L1₁-ordered PtCu was studied in MEAM (force field), where its volume equals 13.8 Å³/atom. rhombohedral IrCoSi4 [R-3m, no. 166] was studied in MACE-MPA-0 (machine-learned potential), where its volume equals 14.3 Å³/atom.